DFT results

NaB<sub>6</sub>C in Amm2, no. 38, +3% biaxial (001) strain at constant perpendicular cell length by HSE → mean distance to the nearest neighbour 1.770 Å, shortest distance from B to its first shell of neighbours 1.604 Å, longest distance from B to its first shell of neighbours 1.959 Å
SnZnSe<sub>2</sub>, nanosheet by GGA-PBEsol → mean distance to the nearest neighbour 2.547 Å, height between the outermost atoms 4.863 Å, lattice constant a 3.969 Å, mean distance from the Zn site to its 4 nearest neighbours 2.472 Å